{"formula": "the gas-phase reaction Cu(hfac)2(NH2Me) → Cu(hfac)2 + MeNH2", "case": "hfac: hexafluoroacetylacetonato", "xc": "PBE0-D3(BJ)", "d_reactant(Cu-N), leaving ligand [Å]": 2.016, "sum of Wiberg-Mayer bond orders to the leaving ligand": 0.32, "relaxed force constant of the breaking bond [N/m]": 119, "net Bader charge on the leaving group in the reactant [e]": 0.19, "vertical electronic dissociation energy (unrelaxed fragments) [kJ mol⁻¹]": 158}
{"formula": "gas-phase reaction CuCl(N2) → CuCl + N2", "xc": "PBE0-D3(BJ)", "d_reactant(Cu-N), leaving ligand [Å]": 1.804, "sum of Wiberg-Mayer bond orders to the leaving ligand": 0.41, "relaxed force constant of the breaking bond [N/m]": 196, "net Bader charge on the leaving group in the reactant [e]": -0.05, "vertical electronic dissociation energy (unrelaxed fragments) [kJ mol⁻¹]": 113}
{"formula": "the gas-phase reaction Cu(hfac)(NH3) → Cu(hfac) + NH3", "case": "hfac: hexafluoroacetylacetonato", "xc": "PBE0-D3(BJ)", "d_reactant(Cu-N), leaving ligand [Å]": 1.920, "sum of Wiberg-Mayer bond orders to the leaving ligand": 0.36, "relaxed force constant of the breaking bond [N/m]": 157, "net Bader charge on the leaving group in the reactant [e]": 0.15, "vertical electronic dissociation energy (unrelaxed fragments) [kJ mol⁻¹]": 172}
{"formula": "gas-phase reaction Cu(hfac)2(NMe3) → Cu(hfac)2 + NMe3", "case": "hfac: hexafluoroacetylacetonato", "xc": "PBE0-D3(BJ)", "d_reactant(Cu-N), leaving ligand [Å]": 2.056, "sum of Wiberg-Mayer bond orders to the leaving ligand": 0.29, "relaxed force constant of the breaking bond [N/m]": 102, "net Bader charge on the leaving group in the reactant [e]": 0.21, "vertical electronic dissociation energy (unrelaxed fragments) [kJ mol⁻¹]": 169}